Task: estimate the MACE-MPA-0 (machine-learned potential) result for GeTi2O6 (space group C2).
Answer: formation energy from the elements -2.72 eV atom⁻¹

Q: What does GGA-PBE give for PbAg4SrO4 (space group C2) (ε_biax = +3% in the (010) plane)?
A: The strain-induced change in total energy is 7.339 meV atom⁻¹ and the average of the two in-plane principal stresses (tension taken as positive) is 2.074 GPa.

Task: estimate the PET-OMAD-S (machine-learned potential) result for WNbSe4 (space group Cmmm).
Answer: min. optical phonon freq. at Γ (imag. as negative) 15.97 cm⁻¹

Q: What does SevenNet-l3i5 (machine-learned potential) give for Cu2PbO2 (space group I4_1/amd)?
A: The min. optical phonon freq. at Γ (imag. as negative) is -176.6 cm⁻¹.